Simulation summary

## Pd5CuIn4 intermetallic [No. 123], (1 1 0) surface, 4.5 Å thick
r2SCAN meta-GGA results
D(E) averaged from about 0.2 eV below to about 0.2 eV above EF: 0.492 states/eV per atom

## Ti5AlPb2 intermetallic [No. 140], (1 0 1) surface, 9.3 Å thick
r2SCAN+SOC results
D(E) averaged from about 0.2 eV below to about 0.2 eV above EF: 1.216 states/eV per atom

## RhPt5 intermetallic [No. 123], (1 1 0) surface, 7.8 Å thick
r2SCAN+SOC results
remark: doubtful
D(E) averaged from about 0.2 eV below to about 0.2 eV above EF: 1.550 states/eV per atom

## La8AgGa2 intermetallic [No. 12], (1 0 0) surface, 18.1 Å thick
DFT (PBEsol) results
D(E) averaged from about 0.2 eV below to about 0.2 eV above EF: 1.250 states/eV per atom

## Ti3MoNi2 [P4/mmm], (110) surface, 4.4 Å film
HSE06 hybrid DFT results
remark: doubtful
D(E) averaged from about 0.2 eV below to about 0.2 eV above EF: 0.733 states/eV per atom

## V5Se4 (vanadium selenide) [No. 87], (1 0 1) surface, 12.3 Å thick
DFT (PBEsol) results
D(E) averaged from about 0.2 eV below to about 0.2 eV above EF: 0.798 states/eV per atom

## RhNi3 intermetallic, film with its surfaces parallel to the (100) planes, thickness ≈ 8 Å, indexed as {0001} in the underlying hexagonal cell
r2SCAN meta-GGA results
D(E) averaged from about 0.2 eV below to about 0.2 eV above EF: 1.220 states/eV per atom
spin polarization ratio near the Fermi energy: -75.46 %
max. atomic spin moment ms: 0.996 Bohr magnetons

## N2PSnTi4(11-20) surface [No. 187], 7.8 Å thick
vdW-DF3-opt2 results
D(E) averaged from about 0.2 eV below to about 0.2 eV above EF: 0.578 states/eV per atom

## Ta2WAl intermetallic [No. 123], (1 1 0) surface, 4.7 Å thick
DFT (PBEsol) results
D(E) averaged from about 0.2 eV below to about 0.2 eV above EF: 0.863 states/eV per atom

## Mg3La3PdIn2 intermetallic [No. 189], (10-10) surface, 6.6 Å thick
HSE06 hybrid DFT results
remark: doubtful
D(E) averaged from about 0.2 eV below to about 0.2 eV above EF: 0.913 states/eV per atom

## Ti3Zn2N [P4132], (001) surface, 8.4 Å film
HISS results
D(E) averaged from about 0.2 eV below to about 0.2 eV above EF: 0.500 states/eV per atom

## TaFe4Al3 intermetallic [No. 123], (1 1 0) surface, 8.3 Å thick
DFT (PBEsol) results
D(E) averaged from about 0.2 eV below to about 0.2 eV above EF: 0.846 states/eV per atom
spin polarization ratio near the Fermi energy: -43.99 %
max. atomic spin moment ms: 2.079 Bohr magnetons